DFT results

When a Bi-on-Ca substitution in LiCaAlN₂ (P2₁/c, #14) (1-in-8 replacement) is calculated with r²SCAN+D3(BJ)-ATM, the net magnetic moment of the simulation cell (spin only) is 1 μ_B and the largest single-site spin moment (m_max) is 0.119 μ_B.